According to B1WC, Sn₄TeSeS₆ (R3m) has an average volume per atom of 24 A^3/atom.